Simulation summary

PET-OMat-S (machine-learned potential) predicts that chromium diboride in No. 166 has a formation energy from the elements of -0.4 eV per atom. In experiments on CrB2 (P6/mmm), the formation enthalpy is -130 kJ/mol (298 K).
r2SCAN+D3(BJ) predicts that AgCuN$_2$C$_2$O$_2$ in No. 12 has a formation energy from the elements of 0.3 eV per atom.
MS-B86bl predicts that Ir$_3$V in No. 194 (remark: doubtful: it includes the strain energy of another functional's geometry) has a formation energy from the elements of -0.6 eV per atom.
HSE06+D3(BJ) gives SnTi$_4$GeAs$_2$Te$_4$ in No. 121 a formation energy from the elements of -0.7 eV per atom.
DFT-PBEsol gives Cd$_3$SeC$_3$ in No. 187 a formation energy from the elements of 0.8 eV per atom.
hybrid DFT (HSE06) gives Ba2ZrS2Te2 in I4/mmm (remark: doubtful: it includes the strain energy of another functional's geometry) a formation energy from the elements of -1.9 eV per atom.
SevenNet-l3i5+D3(BJ) (machine-learned potential) gives Rb$_2$H$_2$Te in No. 15 a formation energy from the elements of -0.6 eV per atom.
DFT-PBEsol gives Ag$_2$B$_2$SSe$_3$ in No. 5 a formation energy from the elements of -0.1 eV per atom.
DFT (r2SCAN) predicts that cadmium germanium phosphide chalcopyrite has a formation energy from the elements of -0.2 eV per atom. As measured, it has a formation enthalpy of -97.2 kJ/mol.
DFT (LDA) gives HgHfSe$_2$ in No. 156 (remark: doubtful: it includes the strain energy of another functional's geometry) a formation energy from the elements of -0.9 eV per atom.
SCAN gives PdIrSi$_2$ in No. 31 (remark: doubtful: it includes the strain energy of another functional's geometry) a formation energy from the elements of -0.7 eV per atom.
DFT (r2SCAN) predicts that HgMg$_2$Ge in No. 225 has a formation energy from the elements of -0.2 eV per atom.
r2SCAN+rVV10 predicts that Pb$_3$Ge$_2$Si in No. 156 has a formation energy from the elements of 0.3 eV per atom.
r2SCAN-L predicts that GaMg$_2$Si in No. 38 has a formation energy from the elements of -0.1 eV per atom.
DFT-PBEsol gives AlCuRu$_2$ in No. 123 a formation energy from the elements of -0.1 eV per atom.
PET-OMat-S (machine-learned potential) gives Ga4SbAsBi2 in I-4 a formation energy from the elements of -0.1 eV per atom.